Zr3S2SeTe3 (Cm), at 6 GPa | rVV10 | electronic DOS in a window of about ±0.2 eV centered on the Fermi energy: 0.578 states/eV per atom
cubic V6In2N (Fm-3m) | HSE06 hybrid DFT | electronic DOS in a window of about ±0.2 eV centered on the Fermi energy: 0.651 states/eV per atom
Ti2VSi3 (Amm2), +0.8% biaxial strain in the (100) plane | WC | electronic DOS in a window of about ±0.2 eV centered on the Fermi energy: 0.679 states/eV per atom
1T-PdSe2 | HSE06+D3(BJ) | electronic DOS in a window of about ±0.2 eV centered on the Fermi energy: 0.302 states/eV per atom | average vF: 5.609 10⁵ m/s
tetragonal Sr2NiZnN (P4/mmm) | HSE06 hybrid DFT | electronic DOS in a window of about ±0.2 eV centered on the Fermi energy: 0.622 states/eV per atom | shear modulus (VRH average): 22.20 GPa | modulus of elasticity (Hill average): 59.04 GPa | elastic constant C11: 94.52 GPa | elastic constant C12: 14.23 GPa | elastic constant C13: 49.71 GPa
rhombohedral CuGeAsSe (R3m) | HSE06 hybrid DFT | electronic DOS in a window of about ±0.2 eV centered on the Fermi energy: 0.032 states/eV per atom
LaFe2Ge2 (I4/mmm) | optB86b-vdW | electronic DOS in a window of about ±0.2 eV centered on the Fermi energy: 0.782 states/eV per atom
cubic La4Se3S (Pm-3m) | r2SCAN meta-GGA (remark: doubtful: the k-mesh, or the interpolation on it, may be too coarse) | electronic DOS in a window of about ±0.2 eV centered on the Fermi energy: 0.527 states/eV per atom
tetragonal ZrAlSe (P4/nmm) | r²SCAN+rVV10 | electronic DOS in a window of about ±0.2 eV centered on the Fermi energy: 0.451 states/eV per atom
orthorhombic Hf2Zr2CN3 (Cmmm) | DFT (PBEsol) | electronic DOS in a window of about ±0.2 eV centered on the Fermi energy: 0.257 states/eV per atom | shear modulus (VRH average): 175.4 GPa | modulus of elasticity (Hill average): 432.1 GPa | VRH Poisson's ratio: 0.231 | isotropic aggregate VP: 6.941 km s⁻¹ | vt (polycrystal): 4.104 km s⁻¹
ZnNi2AuN (P4/mmm) | r²SCAN+rVV10 | electronic DOS in a window of about ±0.2 eV centered on the Fermi energy: 0.518 states/eV per atom
rhombohedral HgSnS2 (R-3m) | vdW-DF-C09 | electronic DOS in a window of about ±0.2 eV centered on the Fermi energy: 0.132 states/eV per atom